Simulation summary

Cd₄Mg₂SeTe₅ in P3m1, point defect As_Te (site 1 of 5), 1 in every 15 substituted | DFT-r2SCAN | lattice parameter along the a axis 4.534 Å | unit-cell parameter c 22.32 Å | mean dopant–neighbour distance over the 4 closest atoms 2.576 Å | change in cell volume per atom -1.349 %
Ni₂HfAs₂(112̄0) surface in P3̄m1, 3.9 Å thick | vdW-DF-C09 (remark: doubtful: it includes the strain energy of another functional's geometry) | surface energy 1.5 J m⁻²